compound, space group, system, functional, remark, result
TaIrO4, Cmmm, -, revPBE, -, energy of formation -1.69 eV per atom
VSiC2, P63mc, -, GGA-PBEsol, -, density 3.962 g/cm³; mean distance to the nearest neighbour 1.901 Å; lattice constant a 3.087 Å; lattice constant c 10.47 Å; mean distance from the V site to its 4 nearest neighbours 1.944 Å
NbMoS4, P-3m1, ε_biax = -0.8% in the (0001) plane, DFT-LDA, "doubtful: the average over energy may be far from the value at the Fermi level itself, and can even change the other way", density of states within about 0.4 eV of the Fermi level 0.352 states/eV per atom
bismuth(III) telluride, -, "freestanding sheet, biaxial strain ε∥ = +1%", PBE+D3, -, "energy relative to the unstrained cell 1.517 meV/atom; mean in-plane stress, positive in tension 0.711 N/m"
berthierite (FeSb2S4), Pnma, -, r²SCAN, doubtful, calculated smallest direct gap 0.976 eV
BaCuRuAs2, I-4m2, +1% biaxial strain in the (001) plane, r²SCAN, -, lattice constant a 4.137 Å; lattice constant c 12.58 Å; density 6.968 g/cm³; mean distance to the nearest neighbour 2.642 Å; shortest distance from Ru to its first shell of neighbours 2.436 Å; longest distance from Ru to its first shell of neighbours 2.436 Å
NaSb2NbO6, P4mm, -, GW (G0W0 from PBE), -, calculated band gap 1.30 eV
lanthanum oxyselenide, P-3m1, +2% [0001] uniaxial strain, optB88-vdW, -, hole mass (harmonic mean over directions) 0.842 m_e